Computed values

According to r²SCAN, orthorhombic PaH2Te (Pmmn) has a total solar absorptance of an opaque surface of 63 %, a light transmittance τv of a 10 nm layer of 38 %, a width of the hyperbolic region of 0.00 eV and a mean interband ε″ (800–2500 nm) of 5.5.